[HSE06] β-trisilicon tetranitride, substitutional As on the Si site (As(Si)), charge -2, spin 1/2, about C1 symmetry, nucleus: N with 2 Si at 1.64 Å, 2.46 Å from the atom with the most spin (remark: this charge is never the stable one): ¹⁴N principal hyperfine coupling constant (smallest in magnitude) = 37.7 MHz, principal component of A(¹⁴N) with the second-largest magnitude = 37.8 MHz, ¹⁴N HFC tensor principal value of greatest magnitude = 55.5 MHz, part of the ¹⁴N hyperfine constant a_iso due to core-electron spin polarization = -5.16 MHz